Computed values

r2SCAN gives an interstitially incorporated O<sub>2</sub> molecule in amorphous indium-zinc oxide (In:Zn molar ratio of 1:5) (remark: a learned potential made the glass; not checked against measurements, and a related check on crystals missed; the sites that gave a value needn't be typical) a standard deviation over sites beside voids of the effective correlation energy U of 0.65 eV.
HSE06 gives an interstitially incorporated O<sub>2</sub> molecule in amorphous indium-zinc oxide (In:Zn molar ratio of 5:1) (remark: a learned potential made the glass; not checked against measurements, and a related check on crystals missed) a standard deviation over sites beside voids of the effective correlation energy U of 0.39 eV.
HISS predicts that an interstitial O<sub>2</sub> molecule in amorphous In-Ga-Zn oxide (In:Ga:Zn = 5:1:6) (remark: a learned potential made the glass; not checked against measurements, and a related check on crystals missed) has a standard deviation over sites beside voids of the effective correlation energy U of 0.40 eV.
HISS predicts that an interstitially incorporated O<sub>2</sub> molecule in amorphous indium-gallium oxide (In:Ga molar ratio of 2:1) (remark: a learned potential made the glass; not checked against measurements, and a related check on crystals missed) has a standard deviation over sites beside voids of the effective correlation energy U of 0.61 eV.
HISS gives the O<sub>2</sub> interstitial in melt-quenched amorphous InGaZnO<sub>4</sub> (quench rate: 270 K/ps) (remark: a learned potential made the glass; not checked against measurements, and a related check on crystals missed) a standard deviation over sites beside voids of the effective correlation energy U of 0.41 eV.